Formula  Symmetry  System  Method  Result
Ca3Mg2Fe(CO3)6  P-1, triclinic  at T = 300 K  r²SCAN+U  median free path ℓ of the phonons that carry heat 19 nm; median speed of heat-carrying phonons 3.4 km s⁻¹; median relaxation time of heat-carrying phonons 4.6 ps
BaMoSbO6  P312, trigonal  -  r²SCAN+U and HSE06  largest longitudinal component of the piezoelectric stress tensor in any direction 0.04 C/m²; longitudinal piezoelectric d constant maximised over direction 0.1 pC/N; max. shear d coefficient 2.0 pC/N; absolute value of the hydrostatic piezoelectric modulus dh 0.0 pC/N; effective g33 along the optimum direction 0.5 mV m/N; maximum k_t² 0.0 %
BaCu2GeS4  P3_121, trigonal  holes  r²SCAN with spin–orbit coupling  Seebeck coefficient at 900 K and a carrier concentration of 1e+18 cm⁻³ 710 μV K⁻¹; Seebeck coefficient at 900 K and a carrier concentration of 1e+19 cm⁻³ 514 μV K⁻¹; Seebeck coefficient at 900 K and a carrier concentration of 1e+20 cm⁻³ 319 μV K⁻¹; Seebeck coefficient at 900 K and a carrier concentration of 1e+21 cm⁻³ 148 μV K⁻¹
gadolinium zirconium oxide (Gd4Zr3O12)  P-1, triclinic  -  r2SCAN  frequency of the highest phonon mode 728 cm⁻¹; mean vibrational frequency 326 cm⁻¹; Debye temperature from the first moment of the phonon density of states 625 K; width of the largest phonon bandgap 16 cm⁻¹; zero-point vibrational energy 60.6 meV/atom; specific isochoric heat capacity cv at T = 298 K 0.345 J g⁻¹ K⁻¹